First-principles data

[rev-vdW-DF2] the reaction SiCl2OCH3* → SiClOCH3* + Cl* on Si-terminated TaSi2(10-12) (remark: not checked against measurements): ΔE_rxn (species adsorbed separately) = 0.03 eV
[rev-vdW-DF2//r2SCAN+rVV10] F-covered bixbyite Y2O3(111) with 3.1 F atoms per nm², reaction Y* + 3 F* + 3 CH4(g) → Y vacancy + Y(CH3)3(g) + 3 HF(g) at a top Y atom (originally bonded to 3 O and 3 F), 1.94 nm² cell (remark: r2SCAN+rVV10 missed its lab check on which materials etch): overall reaction energy per atom removed = 15.98 eV
[rev-vdW-DF2] Pt(CH3)2(cod) adsorbed on Si-terminated PtSi(011) (axes b < a < c), cod: 1,5-cyclooctadiene: minimum bond length from adsorbed-species platinum to surface silicon = 2.27 Å, minimum bond length from adsorbed-species carbon to surface silicon = 1.91 Å, longest Pt–C bond in the adsorbed species = 2.34 Å, length of the longest C-C bond within the adsorbed species = 1.55 Å
[DD-r2SCAN] alpha-aluminium oxide [R-3c], Fe replacing Al (Fe(Al)), in its lowest form at each charge (remark: the supercell may bias an open shell's anisotropy; not checked against measurements): dΔE_f/dε for (001) in-plane biaxial strain (positive in tension), q = -1, εF = 0 at the VBM = -288 meV/%, dE_f/dε for uniaxial stress ∥ [100] (ε > 0 in tension, q = -1, EF = E_VBM, min. over orientations) = -106 meV/%, max. dE_f/dε over orientations (uniaxial stress ∥ [100], tensile ε > 0, q = -1, EF = E_VBM) = -94 meV/%